| crystal | case | functional | remark | result |
|---|---|---|---|---|
| OH-terminated amorphous HfO2 (6.7 OH nm⁻²) | reaction C6H6N* + H* → aniline at a full inhibitor layer of aniline (bound by aniline + OH* → C6H6N* + H2O; 4.2 per nm²), 1.19 nm² cell | transition-state theory on optB88-vdW//r²SCAN+rVV10 | r2SCAN+rVV10 missed its lab check on layers' densities and losses; a higher saddle may lie on the way; an unconfirmed saddle; one patch of a glass that a learned potential made; with estimated vibrations | Arrhenius activation energy of the forward reaction at 250 °C 0.67 eV; log10(kf/s⁻¹) at 250 °C 7.0; log10 of the rate constant of the reverse reaction in s⁻¹ at 250 °C 2.1 |
| OH-terminated amorphous TiO2 (4.1 OH nm⁻²) | reaction BuPO3H2* → BuPO3H2 at a full inhibitor layer of butylphosphonic acid (bound by BuPO3H2 + OH* → PC4H10O3* + H2O; 3.4 per nm²), 1.46 nm² cell | transition-state theory on optB88-vdW//r²SCAN+rVV10 | r2SCAN+rVV10 missed its lab check on layers' densities and losses; from a constrained structure, not a true saddle; one patch of a glass that a learned potential made; with estimated vibrations | Arrhenius activation energy of the forward reaction at 250 °C 0.08 eV; log10(kf/s⁻¹) at 250 °C 12.7 |
| a-Si3N4 surface bearing 4.3 NH2 groups and 4.3 NH groups per nm² | reaction C2F3O2* + H* → CHF3 + CO2* at a full inhibitor layer of CF3COOH (bound by CF3COOH + NH2* → C2O2F3* + NH3; 3.4 per nm²), 1.16 nm² cell | transition-state theory on HSE06-D3(BJ)//r²SCAN+rVV10 | r2SCAN+rVV10 missed its lab check on layers' densities and losses; its edge-sharing tetrahedra may be unusually reactive; one patch of a glass that a learned potential made; the slab has a lower form | Arrhenius activation energy of the forward reaction at 250 °C 3.01 eV; log10(kf/s⁻¹) at 250 °C -15.3; log10 of the rate constant of the reverse reaction in s⁻¹ at 250 °C -19.6; kB T² d ln k_des/dT for the gaseous product at 250 °C 0.26 eV; log10 of the desorption rate constant of the gaseous product in s⁻¹ at 250 °C 12.9 |
| bare Cu(111) | reaction C8H17S* → C8H17* + S* at a full inhibitor layer of 1-octanethiol (bound by OctSH → C8H17S* + ½ H2; 6.1 per nm²), 1.48 nm² cell | transition-state theory on r²SCAN+rVV10 | this method missed its lab check on layers' densities and losses | Arrhenius activation energy of the forward reaction at 250 °C 1.53 eV; log10 of the forward pre-exponential factor (in s⁻¹) at 250 °C 13.0; log10(kf/s⁻¹) at 250 °C -1.7; log10(r_fwd / s⁻¹) per site at 250 °C, reverse reaction neglected -1.7 |
| wurtzite-type CoO(0001) surface with a bridging OH coverage of 5.7 nm⁻² (model of the native oxide of Co) | reaction C5H7O2* + H* → Hacac at a full inhibitor layer of acetylacetone (enol) (bound by Hacac + OH* → C5H7O2* + H2O; 2.8 per nm²), 1.40 nm² cell | transition-state theory on optB88-vdW//r²SCAN+rVV10 | r2SCAN+rVV10 missed its lab check on layers' densities and losses; this method nearly closes the oxide's gap | Arrhenius activation energy of the forward reaction at 250 °C 1.50 eV; log10(kf/s⁻¹) at 250 °C -1.6; log10 of the rate constant of the reverse reaction in s⁻¹ at 250 °C 8.8; kB T² d ln k_des/dT for the gaseous product at 250 °C 1.18 eV; log10 of the desorption rate constant of the gaseous product in s⁻¹ at 250 °C 6.9 |
| OH-terminated amorphous Al2O3 (7.2 OH nm⁻²) | reaction C5HF6O2* + H* → Hhfac at a full inhibitor layer of hexafluoroacetylacetone (enol) (bound by Hhfac + OH* → C5HO2F6* + H2O; 2.7 per nm²), 1.11 nm² cell | transition-state theory on optB88-vdW//r²SCAN+rVV10 | r2SCAN+rVV10 missed its lab check on layers' densities and losses; one patch of a glass that a learned potential made; the slab has a lower form | Arrhenius activation energy of the forward reaction at 250 °C 1.00 eV; log10(kf/s⁻¹) at 250 °C 3.7; log10 of the rate constant of the reverse reaction in s⁻¹ at 250 °C 12.4; kB T² d ln k_des/dT for the gaseous product at 250 °C 0.93 eV; log10 of the desorption rate constant of the gaseous product in s⁻¹ at 250 °C 9.1 |
| bare TiN(100) | reaction CH3S* → CH3* + S* at a full inhibitor layer of methanethiol (bound by MeSH → CH3S* + ½ H2; 6.2 per nm²), 1.78 nm² cell | transition-state theory on rev-vdW-DF2//r²SCAN+rVV10 | r2SCAN+rVV10 missed its lab check on layers' densities and losses | Arrhenius activation energy of the forward reaction at 250 °C 1.74 eV; log10(kf/s⁻¹) at 250 °C -4.3; log10(r_fwd / s⁻¹) per site at 250 °C, reverse reaction neglected -4.3 |
| hydroxylated m-ZrO2(-111), bridging OH coverage 4.5 nm⁻² | reaction C6H6N* + H* → aniline at a full inhibitor layer of aniline (bound by aniline + OH* → C6H6N* + H2O; 2.3 per nm²), 1.33 nm² cell | transition-state theory on rev-vdW-DF2//r²SCAN+rVV10 | r2SCAN+rVV10 missed its lab check on layers' densities and losses | Arrhenius activation energy of the forward reaction at 250 °C 0.16 eV; log10(kf/s⁻¹) at 250 °C 11.1; log10 of the rate constant of the reverse reaction in s⁻¹ at 250 °C 10.0; kB T² d ln k_des/dT for the gaseous product at 250 °C 1.41 eV; log10 of the desorption rate constant of the gaseous product in s⁻¹ at 250 °C 4.4 |
| amorphous SiO2 with 4.1 OH per nm² | reaction C2H3O2* + H* → AcOH at a full inhibitor layer of acetic acid (bound by AcOH + OH* → C2H3O2* + H2O; 3.4 per nm²), 1.45 nm² cell | transition-state theory on r²SCAN+rVV10 | this method missed its lab check on layers' densities and losses; one patch of a glass that a learned potential made; the slab has a lower form | Arrhenius activation energy of the forward reaction at 250 °C 1.44 eV; log10 of the forward pre-exponential factor (in s⁻¹) at 250 °C 13.1; log10(kf/s⁻¹) at 250 °C -0.8; log10 of the rate constant of the reverse reaction in s⁻¹ at 250 °C 6.4; kB T² d ln k_des/dT for the gaseous product at 250 °C 0.72 eV; log10 of the product desorption prefactor in s⁻¹ (250 °C) 17.1 |
| amorphous WO3 with 4.1 OH per nm² (a model of tungsten's native oxide) | reaction C2H5O* + H* → EtOH at a full inhibitor layer of ethanol (bound by EtOH + OH* → C2H5O* + H2O; 3.4 per nm²), 1.46 nm² cell | transition-state theory on ωB97M-V//r²SCAN+rVV10 | r2SCAN+rVV10 missed its lab check on layers' densities and losses; may be too low, as electrons probably enter the slab's coarsely sampled conduction band; one patch of a glass that a learned potential made | Arrhenius activation energy of the forward reaction at 250 °C 0.27 eV; log10(kf/s⁻¹) at 250 °C 10.3; log10 of the rate constant of the reverse reaction in s⁻¹ at 250 °C 12.9; kB T² d ln k_des/dT for the gaseous product at 250 °C 1.84 eV; log10 of the desorption rate constant of the gaseous product in s⁻¹ at 250 °C 0.8 |
| bare molybdenum(110) | reaction C2H5S* → C2H4 + SH* at a full inhibitor layer of ethanethiol (bound by EtSH → C2H5S* + ½ H2; 5.9 per nm²), 1.54 nm² cell | transition-state theory on r²SCAN+rVV10 | this method missed its lab check on layers' densities and losses; with estimated vibrations | Arrhenius activation energy of the forward reaction at 250 °C 1.30 eV; log10 of the forward pre-exponential factor (in s⁻¹) at 250 °C 13.3; log10(kf/s⁻¹) at 250 °C 0.8; log10 of the rate constant of the reverse reaction in s⁻¹ at 250 °C 11.7 |